r²SCAN+rVV10 gives rhombohedral Cs4Nb20S41 (cesium niobium sulfide) [R3m] a ρ of 3.80 g/cc, an energy above the lowest-energy combination of other phases of 9 meV atom⁻¹, a cohesive energy per atom of 5.39 eV/atom and a density of states at the Fermi level of 0.27 per eV per atom. r2SCAN gives cubic Hf-Mn-Co compound HfMn26Co27 [Pm-3m] a bulk modulus B of 201 GPa. r²SCAN+U ΔSCF, scaled to measurement gives Ba3HfO5 [I4/mcm] (remark: in a strongly distorted host) an est. first 4f-to-5d transition energy of Ce(III) in absorption of 2.97 eV. r2SCAN gives a (110) slab of tetragonal Sc-Ir-Hg compound Sc4Ir3Hg2 [I4/mmm] (remark: on (110), with the saddle 0.07 eV below the gas) a r2SCAN activation energy for H2 dissociation from the gas phase of 0 eV. PBEsol, with faces that a learned potential relaxed and DFT didn't gives orthorhombic ZrSn3O8 (zirconium tin oxide) [P21212] a formation energy of a 5 nm nanoparticle from MLIP-relaxed slabs (no DFT relaxation) of -1.977 eV/atom. r2SCAN predicts that Sc2AuZn [Fm-3m] has an enthalpy of formation of -0.6 eV/atom. r2SCAN gives a (210) slab of orthorhombic NbCoSi (niobium cobalt silicide) [Pnma] a N2 adsorption energy ΔE_ads in the molecular state from r2SCAN of -1.06 eV. r2SCAN gives a (101) slab of monoclinic Ca3Sc8ThO16 (calcium scandium thorium oxide) [P21] a surface formation energy of 1.1 J/m2. r2SCAN predicts that monoclinic Fe-Ga compound Fe3Ga2 [C2/m] has a bulk modulus B of 143 GPa. r²SCAN+rVV10 predicts that a (10-10) slab of trigonal diindium selenide (In2Se) [P-3m1] has a surface formation energy of 0.4 J/m2. r2SCAN predicts that FeCoB8 [Pmn21] has a maximum on-site magnetic moment of 0.85 μ_B, a magnetic polarization J of 0.24 T, a spin polarization ratio at the Fermi energy (absolute value) of 47 % and an energy gain of the FM state over the most stable alternative spin configuration of 26 meV per magnetic atom. r2SCAN gives monoclinic Mg4ZrN4 (magnesium zirconium nitride) [P2/c] a total magnetic moment per atom of 0.0 μB per atom. HSE06 predicts that NdTaO4 [Pbca] (remark: 4f levels left out) has a theoretical minimum direct band gap of 6.14 eV. r²SCAN+rVV10 gives rhombohedral Sc5Tl2B8 (scandium thallium boride) [R-3m] an enthalpy of formation of -0.7 eV/atom. DD-r²SCANH with spin-orbit coupling predicts that rhombohedral strontium nitride chloride (Sr2NCl) [R-3m] has a theoretical bandgap of 3.7 eV. r2SCAN predicts that rhombohedral RaBa23Bi15O60(NO4) [R3m] has a cohesive energy per atom of 4.48 eV/atom.